Computed values

Within HSE06 on r2SCAN geometries, a Zn atom (bonded to 5 O; 2.06 Å from the defect) at an O vacancy holding one H (charge -1; as H on metal; the missing O was bonded to 2 In and 2 Zn; nearest metals Ga at 1.6 Å, In at 1.6 Å, Zn at 2.1 Å, Ga at 3.2 Å and Zn at 3.4 Å) in amorphous In-Ga-Zn-O (In:Ga:Zn = 3:1:1) (remark: such values missed their lab check; a learned potential made the glass; it may ionize in a larger cell; metals trap two of the electrons, and in HSE06 such forms are almost never as stable as charge +1) is found to have a quadrupole coupling C_Q of ⁶⁷Zn of -37.2 MHz.
Within DFT (r2SCAN), a Zn atom (bonded to 4 O at 1.95 to 2.04 Å) in amorphous In-Ga-Zn-O (In:Ga:Zn = 1:1:4) (quenched, defect-free, sample ID 4) (remark: such values missed their lab check; a learned potential made the glass) is found to have a quadrupole coupling C_Q of ⁶⁷Zn of 19.9 MHz and a field-gradient asymmetry η of 0.55.
Within DFT (r2SCAN), a Zn atom (bonded to 4 O; 3.34 Å from the defect) at an O vacancy holding one H (charge +1; as H on metal; the missing O was bonded to 1 In and 2 Zn; nearest metals Zn at 1.9 Å, In at 2.0 Å, Zn at 2.0 Å, In at 3.2 Å and Zn at 3.3 Å) in In-Zn-O in the amorphous phase (In:Zn at. ratio 1:2) (remark: such values missed their lab check; a learned potential made the glass) is found to have a quadrupole coupling C_Q of ⁶⁷Zn of 25.7 MHz and a field-gradient asymmetry η of 0.64.
Within LAK on r2SCAN geometries, a Zn atom (bonded to 5 O at 2.01 to 2.23 Å) in amorphous InGaZnO4 (defect-free, quenched sample 5) (remark: such values missed their lab check; a learned potential made the glass) is found to have a quadrupole coupling C_Q of ⁶⁷Zn of 18.3 MHz.